At the SevenNet-l3i5 (machine-learned potential) level, YNi3Ag2 (P6/mmm) shows an elastic constant C44 of 36.15 GPa, a Poisson's ratio (Hill average) of 0.331, a longitudinal speed of sound in a polycrystal of 4.825 km/s, a transverse speed of sound in a polycrystal of 2.427 km/s and an elastic Debye temperature of 318.8 K.

According to PET-OMat-S (machine-learned potential), Ti3Cu2Zn (P4/mmm) has an elastic constant C44 of 71.58 GPa, a Poisson's ratio (Hill average) of 0.339, a longitudinal speed of sound in a polycrystal of 5.257 km/s, a transverse speed of sound in a polycrystal of 2.597 km/s and an elastic Debye temperature of 352.6 K.

At the HSE06 level, LiMgIrSn (F-43m) shows an elastic constant C44 of 83.73 GPa, a Poisson's ratio (Hill average) of 0.302, a longitudinal speed of sound in a polycrystal of 4.548 km/s, a transverse speed of sound in a polycrystal of 2.423 km/s and an elastic Debye temperature of 319.4 K.

At the PBEsol level, chalcopyrite copper gallium sulfide shows an elastic constant C44 of 52.41 GPa, a highest zone-centre vibration of the computed cell of 355.2 cm⁻¹, a Poisson's ratio (Hill average) of 0.310, a longitudinal speed of sound in a polycrystal of 5.551 km/s, a transverse speed of sound in a polycrystal of 2.912 km/s and an elastic Debye temperature of 368.1 K. Measurements on it find a Debye temperature of 356 K (limit T to 0 K).

According to MACE-MPA-0 (machine-learned potential), Ti5Ir3 (P4/mmm, #123) has an elastic constant C44 of 90.09 GPa and a Poisson's ratio (Hill average) of 0.348.

According to PET-OMAD-S (machine-learned potential), stannite-type Cu2CdSiTe4 has an elastic constant C44 of 28.16 GPa, a Poisson's ratio (Hill average) of 0.334, a longitudinal speed of sound in a polycrystal of 3.683 km/s, a transverse speed of sound in a polycrystal of 1.839 km/s and an elastic Debye temperature of 203.6 K.

At the PET-OMat-S (machine-learned potential) level, Ag2CdVTe4 (I-42m, #121) shows an elastic constant C44 of 11.87 GPa, a Poisson's ratio (Hill average) of 0.395, a longitudinal speed of sound in a polycrystal of 3.011 km/s, a transverse speed of sound in a polycrystal of 1.254 km/s and an elastic Debye temperature of 132.4 K.

According to PET-OMat-S (machine-learned potential), ordered HgS0.5Se0.5 (I-42d, #122) has an elastic constant C44 of 23.74 GPa, a Poisson's ratio (Hill average) of 0.343, a longitudinal speed of sound in a polycrystal of 2.971 km/s, a transverse speed of sound in a polycrystal of 1.453 km/s and an elastic Debye temperature of 158.5 K.